{"formula": "Σ3 (112)[1-10] symmetric tilt grain boundary in fcc Rh", "xc": "LAK + Landauer transport", "remark": "the same calculation in r2SCAN missed its lab check", "RA [fΩ m²]": 0.348, "R̄ [%]": 44.8, "ballistic Landauer conductance per unit area [×10¹⁵ S/m²]": 1.288}